Simulation summary

With r²SCAN, we obtain for Gd2ScC2I (P-3m1, No. 164) a D_calc of 7.06 g/cm^3 and a crystal binding energy relative to isolated atoms of 5.50 eV per atom.
With r2SCAN+rVV10, we obtain for Ba2AlGe (Pmmn) a D_calc of 4.49 g/cm^3, a crystal binding energy relative to isolated atoms of 3.58 eV per atom and a density of states at the Fermi energy of 0.331 per eV per atom.